Simulation summary

adsorbate-free Ru(0001), band of the symmetric C-H stretch of CH3 bonded to three Ru (one mode per cell) at the reacting site after the step GaMe3 → GaMe2* + Me*, computational cell 1.0 nm² in area / r²SCAN+rVV10 (remark: the product may have lower forms) / average length of the bonds undergoing the stretching vibration: 1.117 Å / bond-projected interatomic force constant in Cartesian coordinates: 24.6 eV/Å²
interstitial hydrogen in amorphous tin zinc oxide (Sn:Zn = 1:1), model 2 (155 atoms/cell), Fermi level at EC, reservoir ½H2 / r2SCAN (remark: a learned potential made the glass; not checked against measurements; includes a lasting rearrangement of the glass) / formation energy of a hydroxyl with two nearby trapped electrons at the most stable site in charge state -1: 0.11 eV